DFT results

DFT (r2SCAN) predicts that Mg₃InSn₂ [C2/c] has an avg. Bader vol. (Mg) of 8.5 Å3, an avg. Bader vol. (In) of 36.1 Å3 and an avg. Bader vol. (Sn) of 41.6 Å3. DFT (r2SCAN) gives Ca₃Rh₂Zn₉ [Immm] an electric field gradient V_zz at Rh of -2.29 ×10²¹ V/m² and an asymmetry parameter of the electric field gradient at Rh of 0.13. r²SCAN+rVV10 predicts that arsenenic acid (HAsO₃) [P2₁/c] has an occupation n_1s per H atom of 0.3, a band center ε_1s − E_VBM of occupied H states of -6.09 eV, an occupation n_4s per As atom of 0.7, a band center ε_4s − E_VBM of occupied As states of -8.98 eV, an occupation n_4p per As atom of 1.2 and a band center ε_4p − E_VBM of occupied As states of -4.65 eV. DFT (r2SCAN) predicts that Sc₆PdCu₅ [Cmmm] has a Sc 3d partial density of states at the Fermi level per eV per Sc atom of 0.76, a Pd 4d partial density of states at the Fermi level per eV per Pd atom of 0.13 and a Cu 3d partial density of states at the Fermi level per eV per Cu atom of 0.11. DFT (r2SCAN) predicts that La₃Au₄Al₄ [Immm] has a L* (CIELAB colour) of 75, a CIELAB red-green coordinate a* of 0.00, a CIELAB b* of 1 and a CIELAB chroma of 1. DFT (r2SCAN) gives Y₄Au₃Zn [Pmm2] an ε_2^inter(0.5 eV) of 80, an ε_2^inter(0.75 eV) of 46, an ε_2^inter(1 eV) of 41, an ε_2^inter(1.25 eV) of 33, an ε_2^inter(1.5 eV) of 22 and an ε_2^inter(2 eV) of 13. DFT (r2SCAN) predicts that PdP₃O₉ [P1̄] has a bulk modulus divided by modulus of rigidity of 0.97, a speed of longitudinal sound waves of 4.57 km s⁻¹, a transverse acoustic velocity of 3.01 km s⁻¹, a mean sound velocity v_m of 3.30 km s⁻¹, a characteristic Debye temperature Θ of 408 K and a theoretical minimum κ_L of 1.0 W/m·K. DFT (r2SCAN) gives La2Ni3PtSi4 [P-4m2] a plasma frequency of 4.26 eV, an rms band velocity at the Fermi level of 4.42 ×10⁵ m/s, a ρ_0 × λ of 12.7 ×10⁻¹⁶ Ω m², a lowest plasma frequency ω_p of 3.08 eV, a largest intraband plasma frequency of 4.75 eV and a resistivity × MFP along the best axis of 10.3 ×10⁻¹⁶ Ω m². DFT (r2SCAN) predicts that Ba4Au3 [C2/m] has an ε_2^inter(3 eV) of 1.1 and an ε_2^inter(5 eV) of 4.2. r²SCAN+rVV10 predicts that K2Cr2TiSe6 [C2/m] has a site-resolved magnetic moment (Cr) of 2.90 μ_B and a site-resolved magnetic moment (Ti) of 0.08 μ_B. r²SCAN+U predicts that Sr₃LaMn₄O₁₂ [Im3̄m] has an atomic volume of 11 Å³ per atom. DFT (r2SCAN) gives Li₆Br₅Cl [C2/m] a ΔE_f of -1.8 eV per atom. DFT (r2SCAN) predicts that Sc2CoInC [P4/mmm] has an absolute value of the nuclear quadrupole coupling constant of cobalt of 96.9 MHz, a highest NQR transition frequency for Co of 20.8 MHz, an electric field gradient V_zz at In of -5.73 ×10²¹ V/m², an asymmetry parameter of the electric field gradient at In of 0.87, an absolute value of the nuclear quadrupole coupling constant of indium of 107 MHz and a highest NQR transition frequency for In of 16.7 MHz. r²SCAN+rVV10 gives AgReBr6 [R-3] an electric field gradient V_zz at Br of 30.7 ×10²¹ V/m², an asymmetry parameter of the electric field gradient at Br of 0.35, an absolute value of the nuclear quadrupole coupling constant of bromine of 229 MHz and a highest NQR transition frequency for Br of 117 MHz. DFT (r2SCAN) gives U₄TiO₄Se₄ [C2/m] a saturation magnetisation μ_0M_s of 0.53 T and a spin polarization ratio at the Fermi level of 100 %. DFT (r2SCAN) predicts that MgNiGe₂ [P4/nmm] has a ΔE_f of -0.2 eV per atom. DFT (r2SCAN) gives Cs3KHg2F8 [P-3m1] an electron effective mass m_n* (density of states) of 0.81 mₑ, a N_c at 300 K of 1.8e+19 cm⁻³, an energy separation between the two lowest conduction bands of 1.14 eV, an effective mass (holes) of 7.8 mₑ, an effective hole mass for density of states calculations of 16 mₑ and a N_V (300 K) of 1.6e+21 cm⁻³. DFT (r2SCAN) gives Mg₅Pt₃ [C2/m] a Mg–Pt nearest-neighbor distance of 2.67 Å. r²SCAN+U predicts that hexagonal YFO [P6₃cm] has a CBM effective mass of 6.50 mₑ. DFT (r2SCAN) predicts that YRuAsO [P4/nmm] has an atomic volume of 16 Å³ per atom. DFT (r2SCAN) predicts that LaZrNi₂As₂ [P3̄m1] has an ε_2^inter(3 eV) of 11 and an ε_2^inter(5 eV) of 7.6. DFT (r2SCAN) predicts that Rh2FeIn [P4/mmm] has an absolute value of the nuclear quadrupole coupling constant of indium of 43.3 MHz and a highest NQR transition frequency for In of 7.22 MHz. r²SCAN+rVV10 predicts that FrTl₅Cl₆ [C2/m] has a [101] hole mass of 0.62 mₑ, an effective mass of holes in the b direction of 1.5 mₑ and a [101̄] hole mass of 1.8 mₑ. r²SCAN+rVV10 shifted to the HSE06 gap predicts that As₂OS₂ [P1̄] has a long-wavelength limit of the optical refractive index n_∞ of 2.66, a high-frequency dielectric constant of 7.05, a n(589 nm) of 2.89, a static electronic birefringence of 0.266, a Δn at 589 nm of 0.312 and a photon energy at which the direct absorption coefficient reaches 1 μm⁻¹ of 2.47 eV. DFT (r2SCAN) predicts that SbP₂O₇ [P2₁/c] has an elastic stiffness C44 of 25.7 GPa, an elastic stiffness C55 of 35.6 GPa, an elastic stiffness C66 of 31.9 GPa, an elastic stiffness C15 of 15.3 GPa, an elastic stiffness C25 of 2.5 GPa and an elastic stiffness C35 of -6.2 GPa. r²SCAN+rVV10 shifted to the HSE06 gap predicts that Ba₄SeS₃ [Cmmm] has a photon energy at which the direct absorption coefficient reaches 1 μm⁻¹ of 3.14 eV, a theoretical blueshift of the absorption onset from the bandgap of 0.15 eV, a photon energy at which the direct absorption coefficient reaches 10 μm⁻¹ of 3.42 eV, an absorption coefficient at 589 nm from direct transitions of 0.00 per μm and a maximum theoretical PV efficiency for a 0.5-micrometer-thick absorber (direct absorption only) of 3.2 %. DFT (r2SCAN) predicts that ScHfMo₄ [F4̄3m] has a σ_abs/V for a small spherical nanoparticle in water at λ = 400–700 nm of 9.6 μm²/μm³ and a σ_abs/V for a small spherical nanoparticle in water at λ = 700–1350 nm of 3.2 μm²/μm³. DFT (r2SCAN) gives LaNiPtGa2 [P4/nmm] an avg. Bader vol. (La) of 21.0 Å3, an avg. Bader vol. (Ni) of 16.7 Å3, an avg. Bader vol. (Pt) of 21.9 Å3 and an avg. Bader vol. (Ga) of 15.6 Å3. r²SCAN+rVV10 shifted to the HSE06 gap predicts that C₂₆H₂₀N₂O₂S₄ [P1̄] has a long-wavelength limit of the optical refractive index n_∞ of 2.12, a high-frequency dielectric constant of 4.48, a n(589 nm) of 2.68, a static electronic birefringence of 0.846, a Δn at 589 nm of 2.079 and a photon energy at which the direct absorption coefficient reaches 1 μm⁻¹ of 1.55 eV. hybrid DFT (HSE06) predicts that Li₃PmTm₂Te₆ [C2/m] (remark: 4f levels left out) has a theoretical band gap E_g of 1.5 eV. DFT (r2SCAN) predicts that Y₄SiS₃ [I4/mmm] has an Y 4d partial density of states at the Fermi level per eV per Y atom of 0.50, a Si 3p partial density of states at the Fermi level per eV per Si atom of 0.16 and a S 3p partial density of states at the Fermi level per eV per S atom of 0.059. DFT (r2SCAN) gives Sr3Ga10TiO20 [C2/m] a bulk modulus divided by modulus of rigidity of 2.18, a speed of longitudinal sound waves of 5.93 km s⁻¹, a transverse acoustic velocity of 3.16 km s⁻¹, a mean sound velocity v_m of 3.53 km s⁻¹, a characteristic Debye temperature Θ of 449 K and a theoretical minimum κ_L of 1.2 W/m·K.